First-principles data

## otherwise H-covered Si(110), band of the antisymmetric Si-H stretch of SiH3 bonded to Si (one mode per cell) at the reacting site after the step Si2H6(g) → Si2H5* + H* (at two bonded surface atoms (bare Si and bare Si)), 1.3 nm² cell
r2SCAN+rVV10 results
remark: the product may have lower forms
mean bond length ⟨r⟩ of the stretching bonds: 1.483 Å
Cartesian force constant of the bonded pair projected onto the bond axis: 16.8 eV/Å²

## Ge(100)-(2×1), with one OH and one H on each dimer, and every OH on the same side of the row, band of the Ge-O stretch of O bonded to Ge and Hf (mixed with the Hf-O stretch of O bonded to Ge and Hf; the higher in wavenumber of 2 such; one mode per cell) at the reacting site after the step O-H* + Hf(NMe2)4 → O-Hf(NMe2)3* + HNMe2, 1.3 nm² cell
r2SCAN+rVV10 results
remark: the product may have lower forms
mean bond length ⟨r⟩ of the stretching bonds: 1.773 Å
Cartesian force constant of the bonded pair projected onto the bond axis: 19.3 eV/Å²
participation of the named motion in the band: 45 %

## GaN(0001) slab with its topmost Ga atoms present as 75% Ga–OH and 25% Ga–H2O, band of the O-H stretch of hydrogen-bonded OH2 bonded to Ga (the 2nd highest in wavenumber of 5 such; one mode per cell), cell area 1.0 nm²
PBEsol results
remark: the slab has an unscreened polarization field
mean bond length ⟨r⟩ of the stretching bonds: 1.024 Å

## hydroxylated wurtzite ZnO(10-10), with 3.0 terminal OH, 3.0 bridging OH and 3.0 H2O per nm², band of the O-H stretch of hydrogen-bonded OH bonded to three Zn (4 modes per cell), 1.3 nm² cell
PBEsol results
mean bond length ⟨r⟩ of the stretching bonds: 1.024 Å

## α-cristobalite SiO2(101) with 4.9 NH2 per nm², band of the antisymmetric N-H stretch of hydrogen-bonded NH2 bonded to Si (one mode per cell) at the reacting site after the step N-H* + Hf(NEtMe)4 → N-Hf(NEtMe)3* + HNEtMe, 1.6 nm² cell
rev-vdW-DF2 results
remark: one of several forms of this termination; the product may have lower forms
mean bond length ⟨r⟩ of the stretching bonds: 1.024 Å

## AlN(10-10) with 1 ML NH2 atop surface Al and 1 ML H atop surface N (one per site), band of the N-H stretch of weakly hydrogen-bonded NH bonded to three Al (2 modes per cell) at the reacting site before the step N-H* + SiMe3(NMe2) → N-SiMe3* + HNMe2, cell area 0.9 nm²
r2SCAN+rVV10 results
mean bond length ⟨r⟩ of the stretching bonds: 1.029 Å
Cartesian force constant of the bonded pair projected onto the bond axis: 36.1 eV/Å²
length of the H···N hydrogen bond: 2.24 Å

## hydroxylated monoclinic HfO2(-111), with 2.3 terminal OH and 2.3 bridging OH per nm², band of the O-H stretch of hydrogen-bonded OH bonded to two Hf (the higher in wavenumber of 2 such; one mode per cell) at the reacting site after the step O-H* + HfI4 → O-HfI3* + HI, 1.3 nm² cell
rev-vdW-DF2 results
remark: the product may have lower forms
mean bond length ⟨r⟩ of the stretching bonds: 0.989 Å

## Si0.5Ge0.5(100)-(2×1) at 1 ML H coverage (one H on each dimer atom), band of the Si-H stretch of SiH bonded to three Ge (mixed with the Si-H stretch of SiH bonded to two Ge and Si; one mode per cell) at the reacting site before the step Si-H* + Hf(NMe2)4 → Si-Hf(NMe2)3* + HNMe2, cell area 1.2 nm²
rev-vdW-DF2 results
remark: one random arrangement of the alloy
mean bond length ⟨r⟩ of the stretching bonds: 1.505 Å